First-principles data

r2SCAN+rVV10 predicts that Tl2YScTe4 (R-3m) has a total magnetic moment per atom of 0.00 Bohr magnetons per atom.

r²SCAN gives tetragonal scheelite lutetium orthoniobate a ΔEf of -3.42 eV per atom.

r2SCAN+U+rVV10 gives Ba11Ti8O26(O2) (Pmmm) a total magnetic moment per atom of 0.00 Bohr magnetons per atom.

r²SCAN gives vanadium disilicide (VSi2) (I4/mmm) a calculated band-gap energy of 0.00 eV. Experimentally, VSi2 (P6222) has a band gap of 0 eV (a metal, no gap).

r2SCAN+rVV10 predicts that CuMgInTe3 (Cm) has a calculated band-gap energy of 0.86 eV.

r²SCAN predicts that the (021) ordered ZrFeGe0.5Si0.5 surface (Pmc21) has an E_surf of 2.24 J m⁻².

r²SCAN gives Ag2Nb3AsS6 (Amm2) a ΔEf of -0.88 eV per atom.

r²SCAN predicts that MnReO5 (I-4) has a shear modulus of 20 GPa and an E of 45 GPa.

r²SCAN predicts that NiPtSi3 (P-3m1) has a mean atomic volume of 14.3 A^3/atom.

r²SCAN gives NaLi7V8B18F2 (P3m1) a mean atomic volume of 9.8 A^3/atom.

r2SCAN+rVV10 predicts that Cd3I5 (P-3m1) has a bulk modulus of 18 GPa.

r2SCAN+rVV10 gives HgBeTe2 (I-42d) a hydrogenic acceptor binding energy of 25.6 meV, an acceptor Bohr radius of 19.1 Å and a static dielectric constant for point-charge screening of 14.6.

r2SCAN+rVV10 gives Pb8Tb18TiI18 (Cm) a mean atomic volume of 35.2 A^3/atom.

r²SCAN predicts that the (21-31) ErCo3Si2 surface (P63/mmc) (spin-restricted) has an E_surf of 2.49 J m⁻².

r²SCAN gives ThCuPO (P4/nmm) a total magnetic moment per atom of 0.00 Bohr magnetons per atom.

r²SCAN gives ScGaSiO5 (Pnma) a total magnetic moment per atom of 0.00 Bohr magnetons per atom.